| Crystal | Space group | System | Functional | μ(O) at the nearest site to the fault plane [μ_B] |
|---|---|---|---|---|
| C | Fd-3m | O on C's site at the intrinsic stacking fault on (111), charge 0 | r2SCAN (VASP) | 0.17 |